Simulation summary

[rMS-RPBEl] V12Ge3As (Fm-3) (remark: doubtful: it includes the strain energy of another functional's geometry): ΔE_mix vs. Pm-3n V3Ge and Pm-3n V3As = -3.160 meV/atom